First-principles data

formula & space group & system & theory & average DOS within approximately ±0.4 eV of the Fermi level [states/eV per atom] \\
\hline
Sc$_{2}$NiPtPd$_{2}$ZnCd & I2$_{1}$2$_{1}$2$_{1}$ & - & SG4 & 0.498 \\
La$_{2}$CoSi & R3m & neutral V$_{\mathrm{Si}}$ defect, 28-atom cell & r2SCAN & 1.071 \\